Computed values

[r2SCAN+D3(BJ)] CuPt-ordered GaP0.5As0.5: E − E(P3m1 order, 33% unlike pairs) = 0.079 meV per atom